First-principles data

c-silicon, arsenic–vacancy pair (E center), at the energy minimum of the migration path | HSE06 (remark: a rival form or path lies close; the same calculation in r2SCAN missed its lab check) | relaxation volume (charge 0): -15.2 Å³
a-In–Ga–Zn–O with cation ratio In:Ga:Zn = 3:1:1, In atom (bonded to 5 O; to 6 O without the defect; 2.56 Å from the defect) at an O vacancy (charge +2; the missing O was bonded to 4 In; nearest metals In at 2.3 Å, In at 2.4 Å, In at 2.5 Å, In at 2.6 Å and In at 3.6 Å) | HSE06 on r2SCAN geometries (remark: such values missed their lab check, which had only other elements; a learned potential made the glass) | quadrupole coupling C_Q of ¹¹⁵In: -233 MHz
gaseous GeMe3(SiCl3) | PBE0-D3(BJ) | Ge-C distance (centre to ligand): 1.949 Å | Ge-Si distance (centre to ligand): 2.375 Å | intrinsic atomic orbital charge on the central Ge: 0.73 e | Bader charge on the central Ge: 1.28 e
amorphous form of Ga₂O₃, Ga atom (bonded to 5 O; 3.87 Å from the defect) at interstitial H (charge -1; as a hydroxyl; nearest metals Ga at 2.6 Å, Ga at 2.6 Å, Ga at 2.8 Å, Ga at 2.9 Å and Ga at 3.1 Å) | r2SCAN (remark: such values missed their lab check; a learned potential made the glass; metals trap two of the electrons, and in HSE06 such forms are almost never as stable as charge +1; includes a lasting rearrangement of the glass) | quadrupole coupling C_Q of ⁷¹Ga: 8.4 MHz | field-gradient asymmetry η: 0.39